Simulation summary

Calculations on zircon-type hafnium silicate ((001) plane strained biaxially by +3%) with DSH yield a theoretical smallest valence-to-conduction band gap at the same k-point of 8.706 eV.